- BaCuAs in P-6m2, using the BaCuP cell parameters: vdW-DF2 density of states N(E) averaged over approximately E_F ± 0.2 eV 0.194 states/eV per atom, average Fermi velocity 1.555 10⁵ m/s
- HfCo2In in Fm-3m: PBEsol density of states N(E) averaged over approximately E_F ± 0.2 eV 0.417 states/eV per atom, average Fermi velocity 3.861 10⁵ m/s, spin polarisation in the vicinity of the Fermi level 64.29 %, largest atomic spin magnetic moment 0.608 μ_B
- Zr3MoW2Si3 in Amm2: r2SCAN density of states N(E) averaged over approximately E_F ± 0.2 eV 0.964 states/eV per atom
- MgYIr2Ga2 in P-3m1, biaxial ε_∥ = -1%, (0001) plane: LDA+SOC density of states N(E) averaged over approximately E_F ± 0.2 eV 0.325 states/eV per atom
- VAgAl2 in P4/mmm: rMS-RPBEl density of states N(E) averaged over approximately E_F ± 0.2 eV 0.340 states/eV per atom
- Co2N in Pnnm, +3.6% [001]/[100] shear strain: LDA density of states N(E) averaged over approximately E_F ± 0.2 eV 0.856 states/eV per atom, E_strained − E_unstrained 4.149 meV/atom, τ_shear 4.283 GPa
- Mg2SnTe3 in P-3m1: PBEsol density of states N(E) averaged over approximately E_F ± 0.2 eV 0.048 states/eV per atom, G_Hill 26.90 GPa, aggregate Young's modulus Y (VRH) 68.08 GPa, elastic stiffness coefficient c11 81.35 GPa, elastic stiffness coefficient c12 29.11 GPa, elastic stiffness coefficient c13 34.22 GPa
- TaNbCu3Al3 in P4mm, biaxial ε_∥ = -1.5%, (001) plane: mBEEF density of states N(E) averaged over approximately E_F ± 0.2 eV 0.493 states/eV per atom